Simulation summary

| crystal | space group | functional | electronic DOS in a window of about ±0.4 eV centered on the Fermi energy [states/eV per atom] | degree of spin polarisation around EF [%] | largest local spin magnetic moment μ_spin [μB] |
|---|---|---|---|---|---|
| Sc2MnPd9 | P4/mmm | HSE | 0.512 | -10.31 | 4.518 |